First-principles data

formula & space group & functional & result \\
\hline
ordered Fe3Al0.25Ga0.75 & Imm2, orthorhombic & DFT-PBEsol & mean bond length at the Al site for 12-fold coordination 2.557 Å \\
AlGaInIr2PdTa3 & Pm, monoclinic & DFT-r2SCAN & mean bond length at the Al site for 12-fold coordination 2.841 Å; mean bond length at the In site for 12-fold coordination 2.902 Å \\
AlCu4Mo & C2, monoclinic & DFT-PBEsol & mean bond length at the Al site for 12-fold coordination 2.618 Å; mean bond length at the Cu site for 12-fold coordination 2.618 Å \\